Simulation summary

We ran rMS-RPBEl on the (11-20) surface plane of CaMgCu2P2 (space group P-3m1) (7.9 Å slab) and found that its VBM depth below vacuum is 3.2 eV. When the (010) surface of Sc2In2GaN5 (space group Immm) (4.6 Å film) is calculated with GGA-PBEsol, the VBM depth below vacuum is 4.3 eV. When the (010) surface plane of InAl2Sb3 (space group Cc) (13.3 Å slab) is calculated with HISS+SOC, the VBM depth below vacuum is 5.2 eV. We ran HISS on the (11-20) surface of LiNbO3-type MgTiO3 (space group R3c) (10.1 Å film) and found that its VBM depth below vacuum is 8.7 eV. When the (11-20) surface plane of CaCuSb (space group P6_3/mmc) (6.6 Å slab) is calculated with HSE03+SOC, the VBM depth below vacuum is 4.4 eV. When the (100) surface plane of BaAgBi (space group P4/nmm) (5.0 Å slab) is calculated with LDA, the VBM depth below vacuum is 2.6 eV. When a 2D form of AsP3 is calculated with PBEsol+D3(BJ) (remark: doubtful), the VBM depth below vacuum is 5.8 eV. When the (11-20) surface of KLi2AsBr6 (space group R-3) (10.0 Å film) is calculated with GGA-PBEsol, the VBM depth below vacuum is 6.6 eV.